Computed values

formula; case; functional; remark; ΔE_pot at 1.2 fs [eV]; ΔE_pot at 7.1 fs [eV]; ΔE_pot at 13 fs [eV]; ΔE_pot at 18.9 fs [eV]; ΔE_pot at 26.2 fs [eV]; ΔE_pot at 31.7 fs [eV]
initially bare monoclinic HfO2(-111), after adding 5.3 HF per nm²; one impact of a neutral 25 eV Ar atom, θ = 0° from the surface normal, impact parameter b = 1.68 Å (H, depth 0.8 Å) and 1.51 Å (O, depth 1.7 Å), T_slab = 0 K, depth = 0 at the topmost host atom, negative above; r2SCAN molecular dynamics; "the total energy wasn't well conserved; one trajectory, not a mean"; -0.04; -0.06; 0.11; 1.37; 9.99; 19.44